Computed values

BaInBi (101) surface (space group Pnma)
functional: DFT-r2SCAN
remark: on (101), with the saddle 0.41 eV below the gas
dissociative adsorption barrier of gas-phase H2O (r2SCAN): 0.00 eV

LuNi5 (0001) surface (space group P6/mmm)
functional: DFT-r2SCAN
remark: on the LuNi2 side of (0001), with the saddle 0.44 eV below the gas
dissociative adsorption barrier of gas-phase H2O (r2SCAN): 0.00 eV

Ti6PtBi (100) surface (space group Pm-3)
functional: DFT-r2SCAN
remark: on the Ti side of (100), with the saddle 0.84 eV below the gas
dissociative adsorption barrier of gas-phase H2O (r2SCAN): 0.00 eV

Cu2Au (space group Cmcm), (131) surface
functional: DFT-r2SCAN
remark: on (131), O next to Cu, H to Au and Cu
dissociative adsorption barrier of gas-phase H2O (r2SCAN): 0.64 eV
DFT-r2SCAN reaction barrier for H2O dissociation from the adsorbed molecular precursor: 1.01 eV
TS energy for H2O bond scission calculated with the r2SCAN meta-GGA: 0.643 eV
H2O dissociated-state energy with the fragments next to each other (r2SCAN meta-GGA): 0.02 eV

Cu3BeS4 (110) surface (space group I-42m)
functional: DFT-r2SCAN
remark: on the CuBeS2 side of (110), with the saddle 0.32 eV below the gas
dissociative adsorption barrier of gas-phase H2O (r2SCAN): 0.00 eV

VWAsP (011) surface (space group Pmn21)
functional: DFT-r2SCAN
remark: on the P side of (011), with the saddle 0.68 eV below the gas
dissociative adsorption barrier of gas-phase H2O (r2SCAN): 0.00 eV

Zr3TiN4 (01-18) surface (space group R-3m)
functional: DFT-r2SCAN
remark: on (01−18), with the saddle 0.55 eV below the gas
dissociative adsorption barrier of gas-phase H2O (r2SCAN): 0.00 eV

TiCo4Ga3 (100) surface (space group I4/mmm)
functional: DFT-r2SCAN
remark: on (100), with the saddle 0.46 eV below the gas
dissociative adsorption barrier of gas-phase H2O (r2SCAN): 0.00 eV